Compound	Case	Theory	Remark	Deformation energy E_def of the host lattice [eV]
saddle point for S migration into the Pd(100) surface	1.6 S atoms/nm², between its most stable site on the surface and that up to 2.15 Å deep	rev-vdW-DF2	the saddle leads back to the surface on both sides, so it isn't this hop's and may be wrong	0.08